Calculated properties

compound; symmetry; method; remark; formation energy [eV/atom]
rhombohedral bismuth manganese oxide (BiMnO3); R3m, No. 160; rev-vdW-DF2; -; -1.58
monoclinic Pt2Ni2GeSi3; Pm, No. 6; DFT (PBE); -; -0.52
monoclinic Ru-Pt compound Ru2Pt; C2/c, No. 15; PET-MAD-S 1.6 (machine-learned potential); -; 0.01
collinsite (Ca2MgH4P2O10); -; DFT (LDA); doubtful: it includes the strain energy of another functional's geometry; -2.66